WAl<sub>4</sub> in Cm, monoclinic, germanium dopant on an aluminum site (site 2 of 7), substitution level 1/24 by r2SCAN → cell parameter a 5.255 angstrom, unit-cell parameter b 17.68 angstrom, cell parameter along the c axis 5.186 angstrom, mean dopant–neighbour distance over the 13 closest atoms 2.903 angstrom, ΔV/V (per-atom volumes) -0.122 %